Simulation summary

Crystal & Space group & System & Theory & Remark & Result \\
\hline
theta-TaN & P-6m2 & F migration by the vacancy mechanism, path: the lowest for long-range travel within one plane, on N's site, paired with a vacancy of N & RPBE & a rival form or path lies close; a doubtful electronic state; not checked against measurements & migration volume ΔV$_m$ = ∂E$_m$/∂P 3.0 Å³; strain derivative of the migration barrier for biaxial strain in the (001) plane (tensile positive) -36 meV/%; smallest signed change in migration barrier per unit tensile strain over all orientations, uniaxial stress along [100] -32 meV/%; maximum strain derivative of the migration barrier over orientations, uniaxial stress along [100] (tensile strain positive) 26 meV/% \\
bixbyite In2O3 & Ia-3 & Ge migration by the interstitial mechanism, path: the lowest for long-range travel, charge +4 & hybrid DFT (HSE06) & depends on the cell's size; a rival form or path lies close; not checked against measurements & migration volume ΔV$_m$ = ∂E$_m$/∂P -3.8 Å³; rate of change of the diffusion barrier with equibiaxial tensile strain in the (001) plane, lowest value over orientations -173 meV/%; dE_m/dε for in-plane biaxial strain, (001) plane (ε > 0 in tension, max. over orientations) 188 meV/%; smallest signed change in migration barrier per unit tensile strain over all orientations, uniaxial stress along [110] -95 meV/%; maximum strain derivative of the migration barrier over orientations, uniaxial stress along [110] (tensile strain positive) 203 meV/% \\
theta-Al$_2$O$_3$ & - & As$_{i}$ diffusion, path: the lowest for long-range travel along one line, charge -1 & DFT (r2SCAN) & a rival form or path lies close; not checked against measurements & migration volume ΔV$_m$ = ∂E$_m$/∂P -4.4 Å³; strain derivative of the migration barrier for biaxial strain in the (001) plane (tensile positive) 190 meV/%; strain sensitivity of the diffusion (migration) barrier, ∂E$_m$/∂ε, uniaxial stress along [100], tension positive 45 meV/% \\
wurtzite GaN & P63mc & As migration by the vacancy mechanism, path: the lowest for long-range travel, on N's site, paired with a vacancy of N, charge +1 & hybrid DFT (HSE06) & a rival form or path lies close; not checked against measurements & migration volume ΔV$_m$ = ∂E$_m$/∂P 4.5 Å³; strain derivative of the migration barrier for biaxial strain in the (001) plane (tensile positive) -92 meV/%; smallest signed change in migration barrier per unit tensile strain over all orientations, uniaxial stress along [100] -90 meV/%; maximum strain derivative of the migration barrier over orientations, uniaxial stress along [100] (tensile strain positive) 64 meV/% \\